- ordered Ba<sub>0.75</sub>Sr<sub>0.25</sub>ZnIn (space group Pm): DFT-r2SCAN volume 28.8 Å³ per atom